TM gives Sr₂PtAu [P4/mmm] a density of states within about 0.2 eV of the Fermi level of 0.469 states/eV per atom and a mean Fermi velocity of 6.057 10⁵ m/s.

WC gives Li₂IrIn [F4̄3m] a density of states within about 0.2 eV of the Fermi level of 0.316 states/eV per atom and a mean Fermi velocity of 7.846 10⁵ m/s.

GGA-PBEsol predicts that TiVCo2Bi2 [P-4m2] (on the lattice of TiVCo2Sb2) has a density of states within about 0.2 eV of the Fermi level of 0.742 states/eV per atom, a spin polarisation near the Fermi level of 87.52 % and a largest spin moment on one atom of 1.087 μB.

AM05 gives AgLaYAl [F-43m] a density of states within about 0.2 eV of the Fermi level of 1.085 states/eV per atom and a mean Fermi velocity of 1.991 10⁵ m/s.

SCAN+rVV10 gives TiPd₂ [Immm] a density of states within about 0.2 eV of the Fermi level of 0.476 states/eV per atom and a mean Fermi velocity of 4.148 10⁵ m/s.

HSE gives rock-salt ZnTe [Fm-3m] a density of states within about 0.2 eV of the Fermi level of 0.388 states/eV per atom and a mean Fermi velocity of 6.329 10⁵ m/s.

LDA predicts that TaRhIr₂ [P4/mmm] (at the lattice parameters of TaRhNi₂) has a density of states within about 0.2 eV of the Fermi level of 0.329 states/eV per atom and a mean Fermi velocity of 7.322 10⁵ m/s.

r²SCAN+SOC gives Nb3W2Mo [P2/m] a density of states within about 0.2 eV of the Fermi level of 0.618 states/eV per atom.